Simulation summary

| Formula | Symmetry | Functional | Result |
|---|---|---|---|
| K$_3$Ba$_2$NpO$_6$ | #12 | HSE06 | calculated least direct gap 3.16 eV |
| PbLa$_3$VO$_8$ | #63 | HSE06 | calculated least direct gap 4.02 eV; calculated band gap with spin-orbit coupling 3.89 eV; calculated least direct gap with spin-orbit coupling 3.98 eV |
| CuC$_6$O$_6$S$_2$F$_4$·6H$_2$O | #2 | HSE06 | calculated least direct gap 4.19 eV |
| Ca3In2O6 | Pmc21 | HSE06 | calculated least direct gap 3.81 eV; calculated band gap with spin-orbit coupling 3.82 eV |
| CH$_3$O$_3$PPb | #148 | r2SCAN+rVV10 | calculated least direct gap 4.90 eV; calculated band gap with spin-orbit coupling 4.46 eV |
| KLuPo2 | R-3m | HSE06 | calculated least direct gap 2.16 eV; calculated band gap with spin-orbit coupling 0.82 eV; calculated least direct gap with spin-orbit coupling 1.25 eV |
| Rb$_2$BaOsO$_4$ | #82 | HSE06 | calculated least direct gap 1.62 eV |
| Cu$_2$AuF$_8$ | #2 | HSE06 | calculated least direct gap 0.33 eV |